Simulation summary

Compound & System & Theory & Remark & d(Cl–Hf) of the new bond in the product [angstrom] \\
\hline
HfF4 in the amorphous phase & ligand transfer F* + HCl → Cl* + HF, which hands Cl to a top Hf atom (originally bonded to 6 F), 1.39 nm² cell & r2SCAN+rVV10 & one site of one small amorphous model & 2.32 \\
HfO2(-111) (monoclinic, fluorinated surface, 18.3 F/nm²) & ligand transfer F* + GeCl4 → Cl* + GeFCl3, which hands Cl to a top Hf atom (originally bonded to 5 F and 3 O), 1.31 nm² cell & r2SCAN+rVV10 & other bonds change too; the product has a lower form; the starting site has a lower form; the surface is metastable, as it has a lower form & 2.60 \\